Relaxed structures from a DFT study of interstitial F at the perfect screw dislocation in SiC (F-43m)

They can include metastable forms and reference structures, such as a clean host or a free molecule. Learned potentials proposed many of the starting structures, and made any amorphous part.

The defect in the dipole's cell (C288FSi288, charge +3), relaxed in r2SCAN:
577
Lattice="16.3671 -15.1168 1.5399 15.8743 15.1168 -1.5401 0 0 12.3218" pbc="T T T"
Si 23.153 7.872 -0.75
C 10.641 7.185 -0.566
C 21.358 7.277 -0.595
Si 10.64 5.302 -0.515
Si 12.422 7.827 -0.462
Si 19.55 10.426 -0.465
C 14.233 4.708 -0.382
C 19.578 4.764 -0.44
Si 16.006 5.359 -0.377
C 15.998 7.246 -0.412
Si 17.776 7.893 -0.442
C 12.42 9.713 -0.434
C 17.769 9.782 -0.4
Si 14.193 10.363 -0.366
Si 14.258 2.822 -0.27
C 14.176 12.25 -0.253
Si 15.938 12.909 -0.225
C 10.921 -0.392 0.049
Si 31.348 0.306 0.016
Si 23.1 0.411 0.001
C 15.884 14.796 -0.026
Si 4.424 0.37 0.066
C 19.77 -2.811 0.316
Si 10.874 -2.281 0.299
C 4.374 2.25 0.3
Si 27.691 2.783 0.325
Si 21.541 -2.165 0.377
C 25.908 2.115 0.416
C 9.126 -2.99 0.525
Si 6.146 2.868 0.506
Si 9.094 -4.818 0.602
C 6.143 4.755 0.586
C 23.404 -5.349 0.672
Si 24.063 5.35 0.691
C 24.064 7.233 0.737
C 7.283 -5.362 0.84
Si 7.936 5.337 0.819
C 7.943 7.226 0.774
Si 25.193 -4.759 0.916
C 22.259 4.784 0.913
Si 9.738 7.821 0.933
C 25.181 -2.843 0.994
Si 22.254 2.926 0.989
Si 20.461 7.911 0.982
C 20.459 9.8 1.031
Si 5.423 -2.135 1.14
C 8.27 -0.462 1.123
C 9.803 2.143 1.076
C 11.55 4.682 1.068
Si 13.328 5.326 1.135
Si 18.679 5.389 1.108
C 13.321 7.213 1.096
C 18.677 7.274 1.081
Si 15.098 7.86 1.13
Si 11.52 10.337 1.094
C 3.651 -2.797 1.2
Si 26.967 -2.26 1.214
C 20.491 2.252 1.212
Si 11.572 2.794 1.181
C 16.905 4.739 1.172
C 15.089 9.748 1.167
Si 16.864 10.397 1.166
C 15.16 2.195 1.307
Si 16.923 2.853 1.282
C 16.838 12.285 1.283
C 26.879 -0.38 1.455
C 18.752 -0.292 1.542
Si 1.755 0.34 1.548
Si 9.944 0.266 1.464
Si 15.22 0.308 1.515
Si 28.672 0.278 1.542
Si 20.485 0.364 1.458
C 13.47 -0.35 1.559
C 5.318 -0.255 1.576
C 15.413 -12.923 1.75
Si 17.178 -12.266 1.773
C 17.083 -2.832 1.772
Si 13.516 -2.237 1.752
Si 18.847 -2.178 1.789
C 28.606 2.16 1.81
Si 3.476 2.876 1.843
C 17.156 -10.379 1.882
Si 13.576 -9.794 1.918
Si 18.932 -9.734 1.944
Si 15.346 -7.259 1.924
C 15.336 -5.369 1.887
Si 17.11 -4.722 1.887
C 11.753 -2.887 1.855
C 11.793 -10.442 1.983
C 13.567 -7.905 1.959
C 18.926 -7.845 1.971
C 20.707 -5.317 2.02
Si 11.762 -4.773 1.961
Si 8.18 -2.248 2.01
Si 9.984 -7.285 2.122
Si 20.709 -7.21 2.069
C 9.984 -5.407 2.123
Si 22.498 -4.7 2.149
C 22.51 -2.794 2.051
Si 6.997 0.445 2.104
C 7.053 2.309 2.1
Si 24.985 2.811 2.09
C 24.981 4.698 2.159
Si 23.156 7.882 2.329
Si 6.377 -4.694 2.441
C 8.857 4.696 2.431
C 26.109 -5.417 2.472
C 6.385 -2.792 2.539
Si 23.127 0.449 2.453
C 23.177 2.313 2.485
Si 8.856 2.804 2.498
Si 21.358 5.402 2.493
C 10.636 7.203 2.517
C 21.361 7.281 2.488
Si 24.313 -2.268 2.563
C 19.579 4.766 2.639
Si 10.643 5.314 2.566
Si 12.419 7.834 2.619
Si 17.775 7.891 2.639
C 12.412 9.722 2.649
Si 19.548 10.42 2.616
C 27.88 -2.894 2.739
Si 19.586 2.885 2.745
C 14.229 4.703 2.699
Si 16.004 5.356 2.704
C 15.997 7.242 2.669
C 17.768 9.778 2.68
Si 14.188 10.367 2.716
Si 2.729 -2.175 2.804
Si 29.643 -2.239 2.842
C 12.479 2.16 2.783
C 17.826 2.228 2.841
Si 14.25 2.815 2.812
C 14.164 12.256 2.83
Si 15.93 12.911 2.859
C 29.6 -0.352 3.036
C 21.451 -0.251 3.031
Si 12.53 0.278 3.05
Si 17.866 0.342 3.043
C 10.73 -0.374 3.135
C 2.631 -0.292 3.058
C 16.125 -0.32 3.082
Si 26.094 0.266 3.103
Si 31.35 0.307 3.08
Si 4.366 0.361 3.14
C 15.868 14.798 3.06
C 18.077 -12.89 3.293
Si 14.505 -12.3 3.322
C 14.42 -2.864 3.307
Si 16.181 -2.208 3.278
C 14.479 -10.412 3.435
Si 16.256 -9.762 3.43
Si 14.439 -4.752 3.42
C 19.773 -2.797 3.393
Si 10.831 -2.252 3.38
Si 21.544 -2.142 3.448
C 24.422 -0.479 3.393
C 4.372 2.251 3.381
Si 27.704 2.798 3.41
C 19.828 -10.356 3.492
C 16.247 -7.872 3.465
Si 12.67 -7.285 3.516
Si 18.026 -7.227 3.495
C 12.666 -5.399 3.487
C 18.017 -5.336 3.453
Si 19.797 -4.694 3.516
C 25.931 2.142 3.508
Si 10.896 -9.805 3.567
Si 21.608 -9.727 3.632
C 10.89 -7.924 3.617
C 21.608 -7.845 3.641
C 9.044 -2.819 3.601
Si 6.135 2.924 3.598
Si 9.064 -4.742 3.679
C 6.138 4.785 3.674
Si 23.399 -7.25 3.8
C 23.405 -5.364 3.751
Si 24.06 5.348 3.766
C 24.063 7.232 3.813
C 7.279 -5.343 3.921
Si 7.939 5.345 3.902
C 7.943 7.233 3.857
Si 25.217 -4.826 3.99
C 22.261 4.768 3.998
Si 9.736 7.828 4.031
C 25.25 -2.997 4.06
Si 22.255 2.898 4.052
C 11.545 4.673 4.148
Si 20.458 7.906 4.065
C 20.453 9.791 4.115
Si 5.424 -2.157 4.22
C 9.784 2.116 4.178
Si 13.325 5.322 4.215
Si 18.679 5.387 4.188
C 13.319 7.21 4.174
C 18.676 7.27 4.162
Si 15.098 7.859 4.21
C 15.09 9.748 4.245
Si 11.516 10.338 4.186
Si 16.866 10.398 4.245
C 3.65 -2.809 4.279
Si 27.001 -2.288 4.291
C 20.488 2.26 4.287
Si 11.562 2.78 4.269
C 16.906 4.738 4.252
C 15.162 2.194 4.384
Si 16.924 2.852 4.36
C 16.841 12.287 4.361
C 27.046 -0.396 4.534
Si 20.513 0.383 4.51
C 13.472 -0.353 4.608
C 5.259 -0.291 4.632
C 18.776 -0.287 4.615
Si 1.75 0.34 4.639
Si 15.22 0.307 4.578
Si 28.744 0.277 4.626
Si 6.978 0.419 4.625
Si 9.897 0.242 4.723
C 15.413 -12.923 4.828
Si 13.513 -2.24 4.82
Si 17.178 -12.267 4.851
C 11.749 -2.893 4.912
C 17.089 -2.828 4.855
Si 18.855 -2.174 4.87
C 28.621 2.161 4.889
Si 3.475 2.876 4.926
C 17.156 -10.38 4.962
Si 13.58 -9.789 5
Si 18.932 -9.736 5.024
C 13.57 -7.901 5.041
Si 15.348 -7.256 5.006
C 15.339 -5.366 4.97
Si 11.761 -4.778 5.029
Si 17.114 -4.72 4.969
C 24.377 -0.477 5.011
C 11.801 -10.433 5.066
C 18.925 -7.848 5.051
Si 20.707 -7.216 5.148
C 20.701 -5.327 5.098
C 22.487 -2.823 5.111
Si 9.983 -7.287 5.183
C 9.981 -5.408 5.171
Si 22.488 -4.716 5.222
C 7.042 2.241 5.157
Si 24.979 2.807 5.153
C 24.969 4.693 5.237
Si 8.173 -2.3 5.267
Si 23.153 7.871 5.411
Si 6.367 -4.709 5.53
Si 24.292 -2.306 5.463
C 8.849 4.689 5.509
C 26.102 -5.408 5.582
C 6.366 -2.821 5.641
C 8.261 -0.47 5.609
C 23.159 2.253 5.553
Si 8.836 2.797 5.576
Si 10.64 5.304 5.646
Si 21.358 5.396 5.57
C 10.64 7.188 5.595
C 21.36 7.273 5.568
C 19.579 4.763 5.72
C 15.999 7.245 5.75
Si 12.421 7.829 5.699
Si 17.777 7.892 5.719
C 12.418 9.715 5.727
Si 19.55 10.425 5.697
C 27.868 -2.894 5.844
Si 23.038 0.444 5.775
Si 19.585 2.885 5.824
C 14.234 4.708 5.78
Si 16.007 5.358 5.784
C 17.77 9.781 5.761
Si 14.192 10.364 5.795
Si 2.734 -2.17 5.883
Si 29.634 -2.241 5.936
C 12.497 2.163 5.863
C 17.825 2.227 5.921
Si 14.259 2.822 5.891
C 14.173 12.251 5.908
Si 15.936 12.909 5.936
Si 26.036 0.251 6.008
C 2.662 -0.285 6.142
C 21.4 -0.271 6.124
Si 12.614 0.279 6.127
Si 17.871 0.342 6.12
C 15.881 14.796 6.135
C 10.921 -0.392 6.21
C 29.589 -0.354 6.15
C 16.117 -0.318 6.16
Si 31.341 0.306 6.179
Si 4.423 0.37 6.228
C 18.075 -12.89 6.375
Si 14.511 -12.296 6.403
C 14.412 -2.859 6.387
Si 16.177 -2.206 6.357
C 14.483 -10.41 6.516
Si 16.258 -9.76 6.511
C 16.248 -7.872 6.546
C 18.019 -5.337 6.534
Si 14.434 -4.749 6.5
C 19.778 -2.804 6.476
Si 10.874 -2.281 6.46
Si 21.551 -2.165 6.535
C 4.374 2.25 6.461
Si 27.689 2.783 6.481
C 19.828 -10.355 6.574
Si 10.89 -9.802 6.646
Si 12.666 -7.281 6.596
Si 18.026 -7.228 6.576
C 12.658 -5.393 6.568
Si 19.798 -4.699 6.597
C 25.899 2.12 6.564
Si 21.607 -9.719 6.723
C 10.881 -7.913 6.697
C 21.609 -7.836 6.726
C 9.126 -2.99 6.686
Si 6.146 2.869 6.667
C 6.143 4.756 6.747
C 23.4 -5.342 6.832
Si 9.094 -4.818 6.763
Si 23.402 -7.238 6.884
Si 24.064 5.343 6.85
C 7.943 7.229 6.934
C 24.064 7.228 6.897
C 7.283 -5.363 7.001
Si 7.936 5.339 6.98
Si 25.184 -4.74 7.072
C 22.264 4.764 7.075
Si 9.736 7.828 7.091
Si 20.462 7.907 7.144
C 25.156 -2.804 7.152
C 9.803 2.144 7.237
Si 22.241 2.904 7.152
C 11.551 4.683 7.228
C 18.678 7.272 7.242
C 20.459 9.798 7.193
Si 5.423 -2.135 7.301
C 8.27 -0.462 7.284
Si 11.572 2.795 7.341
C 16.907 4.738 7.333
Si 13.328 5.326 7.296
Si 18.681 5.387 7.27
C 13.321 7.213 7.256
Si 15.098 7.86 7.291
C 15.089 9.748 7.327
Si 11.518 10.343 7.253
Si 16.864 10.397 7.326
C 3.651 -2.798 7.361
Si 26.95 -2.249 7.375
F 23.697 0.027 7.388
C 20.484 2.257 7.373
Si 16.926 2.852 7.443
C 16.838 12.285 7.443
C 15.162 2.194 7.467
C 26.833 -0.371 7.619
Si 9.944 0.266 7.625
Si 20.501 0.384 7.617
C 13.472 -0.35 7.72
C 5.319 -0.255 7.737
C 18.773 -0.29 7.703
Si 1.753 0.34 7.709
Si 15.223 0.308 7.676
Si 28.65 0.279 7.708
C 15.41 -12.923 7.912
Si 17.177 -12.267 7.934
C 17.088 -2.83 7.933
Si 13.517 -2.237 7.913
C 17.155 -10.379 8.044
C 15.337 -5.368 8.048
Si 17.112 -4.721 8.048
C 11.753 -2.888 8.015
Si 18.854 -2.177 7.953
C 28.598 2.161 7.971
Si 3.475 2.876 8.004
C 11.792 -10.443 8.142
Si 13.576 -9.794 8.078
Si 18.931 -9.734 8.105
C 13.567 -7.905 8.119
C 18.926 -7.844 8.132
Si 15.346 -7.258 8.085
Si 11.762 -4.774 8.122
Si 20.709 -7.209 8.23
C 20.707 -5.315 8.182
C 22.502 -2.787 8.224
Si 8.18 -2.249 8.171
Si 9.984 -7.287 8.282
C 9.984 -5.409 8.283
Si 22.497 -4.698 8.314
Si 6.997 0.445 8.265
C 7.053 2.309 8.261
Si 24.989 2.802 8.254
C 24.977 4.687 8.32
Si 23.156 7.878 8.49
C 26.104 -5.405 8.628
Si 6.377 -4.695 8.602
C 8.858 4.696 8.591
C 21.363 7.274 8.648
C 6.385 -2.793 8.701
C 23.163 2.284 8.652
Si 8.856 2.804 8.658
Si 10.642 5.315 8.725
Si 21.361 5.393 8.656
C 10.636 7.205 8.675
Si 24.298 -2.265 8.766
C 19.58 4.763 8.802
C 15.997 7.242 8.83
Si 12.419 7.836 8.778
Si 17.775 7.89 8.799
C 12.412 9.723 8.806
C 17.768 9.777 8.841
Si 19.548 10.42 8.777
C 27.873 -2.886 8.898
C 12.479 2.159 8.943
Si 19.585 2.884 8.915
C 14.23 4.703 8.86
Si 16.005 5.355 8.865
Si 14.189 10.368 8.875
Si 2.729 -2.175 8.964
Si 29.639 -2.237 9.002
Si 23.073 0.495 9.001
C 17.826 2.227 9.003
Si 14.251 2.815 8.972
C 14.166 12.257 8.988
Si 15.931 12.911 9.017
C 29.593 -0.35 9.195
C 2.632 -0.292 9.217
C 16.129 -0.32 9.24
C 21.426 -0.255 9.22
Si 12.53 0.278 9.21
Si 17.874 0.341 9.207
Si 31.346 0.307 9.239
C 15.87 14.798 9.217
C 10.73 -0.375 9.295
Si 26.072 0.272 9.312
Si 4.366 0.361 9.3
Si 16.182 -2.208 9.438
C 18.076 -12.891 9.454
Si 14.501 -12.301 9.483
C 14.42 -2.864 9.467
Si 10.831 -2.252 9.54
C 4.372 2.251 9.542
C 14.477 -10.413 9.596
Si 16.255 -9.762 9.591
C 16.246 -7.873 9.626
C 12.665 -5.4 9.647
C 18.017 -5.336 9.615
Si 14.438 -4.753 9.58
C 19.772 -2.798 9.56
Si 21.543 -2.156 9.636
Si 27.701 2.798 9.575
C 19.828 -10.357 9.653
Si 10.895 -9.809 9.728
Si 12.669 -7.286 9.677
Si 18.025 -7.228 9.656
Si 19.796 -4.695 9.68
C 25.926 2.146 9.678
Si 21.608 -9.727 9.793
C 10.888 -7.928 9.778
C 21.608 -7.844 9.802
Si 9.064 -4.744 9.84
C 9.043 -2.82 9.761
C 24.395 -0.452 9.765
Si 6.135 2.924 9.758
C 6.138 4.784 9.834
C 23.407 -5.363 9.913
Si 24.062 5.343 9.933
Si 23.399 -7.25 9.962
C 7.944 7.23 10.018
C 24.063 7.228 9.974
C 7.279 -5.347 10.082
Si 7.94 5.344 10.062
Si 25.219 -4.824 10.153
C 25.252 -2.992 10.237
C 22.263 4.762 10.164
Si 9.738 7.824 10.19
Si 20.457 7.906 10.224
C 9.784 2.116 10.339
Si 22.246 2.895 10.261
C 11.544 4.673 10.308
C 13.319 7.211 10.333
C 18.675 7.27 10.323
C 20.452 9.791 10.274
Si 11.519 10.335 10.346
C 3.65 -2.809 10.439
Si 5.424 -2.157 10.38
Si 11.562 2.78 10.429
C 16.906 4.737 10.413
Si 13.325 5.322 10.375
Si 18.679 5.386 10.351
Si 15.098 7.86 10.37
C 15.09 9.748 10.405
Si 16.866 10.399 10.405
Si 27.005 -2.282 10.459
C 15.161 2.194 10.545
C 20.483 2.253 10.46
Si 16.924 2.852 10.523
C 16.841 12.288 10.52
C 27.05 -0.393 10.711
Si 15.219 0.306 10.737
Si 20.513 0.373 10.72
C 13.471 -0.353 10.767
C 5.259 -0.291 10.793
C 18.769 -0.287 10.782
Si 1.751 0.34 10.798
Si 28.745 0.279 10.79
Si 6.978 0.419 10.786
Si 9.897 0.241 10.883
C 15.41 -12.923 10.988
Si 17.177 -12.268 11.012
C 17.085 -2.83 11.016
Si 13.512 -2.241 10.98
Si 18.849 -2.174 11.036
C 17.155 -10.381 11.123
C 15.337 -5.367 11.131
Si 17.112 -4.72 11.131
C 11.749 -2.894 11.072
C 28.621 2.162 11.052
Si 3.475 2.876 11.086
C 11.799 -10.434 11.229
Si 13.578 -9.789 11.162
Si 18.931 -9.736 11.185
C 13.569 -7.902 11.202
C 18.924 -7.849 11.212
Si 15.347 -7.257 11.167
Si 11.76 -4.779 11.19
Si 9.983 -7.289 11.345
Si 20.706 -7.218 11.309
C 9.981 -5.409 11.332
C 20.701 -5.329 11.26
C 22.492 -2.826 11.282
C 7.042 2.24 11.318
Si 24.965 2.8 11.341
Si 22.489 -4.718 11.387
Si 8.173 -2.301 11.428
C 24.412 -0.493 11.383
C 24.97 4.691 11.404
C 26.106 -5.414 11.741
Si 6.367 -4.709 11.691
Si 24.305 -2.324 11.673
C 23.163 2.229 11.742
Si 8.836 2.796 11.737
C 8.849 4.688 11.67
Si 21.355 5.403 11.733
C 6.366 -2.821 11.802
C 8.261 -0.471 11.769
C 27.877 -2.897 12.003
Si 2.734 -2.17 12.043
C 12.497 2.163 12.024
Si 19.584 2.883 11.994
Si 29.641 -2.241 12.095
C 17.822 2.227 12.084
Si 26.044 0.239 12.211
C 29.601 -0.354 12.307
C 2.662 -0.285 12.302
C 16.11 -0.319 12.321
C 21.377 -0.295 12.29
Si 12.614 0.278 12.287
Si 17.862 0.341 12.283
C 18.075 -12.89 12.535
C 14.409 -2.86 12.547
Si 16.173 -2.207 12.518
Si 14.511 -12.295 12.565
C 14.483 -10.41 12.677
C 19.828 -10.355 12.735
Si 16.257 -9.761 12.672
C 16.247 -7.873 12.706
Si 18.025 -7.229 12.737
C 12.657 -5.393 12.729
C 18.016 -5.34 12.695
Si 14.433 -4.75 12.661
Si 10.889 -9.803 12.81
Si 12.665 -7.282 12.758
Si 19.795 -4.701 12.758
Si 21.607 -9.721 12.884
C 10.88 -7.914 12.859
C 21.609 -7.838 12.886
Si 23.402 -7.243 13.045
